compound & space group & case & theory & surface energy [J/m2] \\
\hline
CaAg$_2$V$_4$O$_{12}$(1 0 1) surface & P4/nbm, No. 125 & - & r²SCAN & 0.60 \\
olivine-type NaLuSiO$_4$(0 0 1) surface & - & - & r²SCAN & 1.02 \\
CaGe$_4$O$_9$(11$\bar{2}$1) surface & P321, No. 150 & - & r²SCAN & 0.75 \\
LiBiCuSbS$_4$(1 0 5) surface & Pmn2$_1$, No. 31 & - & r2SCAN+D4 & 0.42 \\
PbSm2ZrO7 & P-4m2 & (100) surface & r²SCAN & 1.29 \\
CsLa2Y2Te5 & R-3m & (10-17) surface & r2SCAN+rVV10 & 0.56 \\
BaLaS2 & R-3m & (0001) surface & r²SCAN & 0.88 \\
Cu$_5$PdSe$_4$(1 1 1) surface & P$\bar{4}$, No. 81 & - & r²SCAN & 0.47 \\
MnNi$_2$Pt$_3$(1 5 1) surface & Cmmm, No. 65 & - & r²SCAN & 2.08 \\
2H-LiNbSe$_2$(0001) surface & P6$_3$/mmc, No. 194 & - & r2SCAN+rVV10 & 0.71 \\
Na$_5$NdO$_4$(0 1 5) surface & Immm, No. 71 & - & r²SCAN & 0.57 \\
NiGaSn(0001) surface & R$\bar{3}$m, No. 166 & NM calculation & GGA-PBEsol & 0.81 \\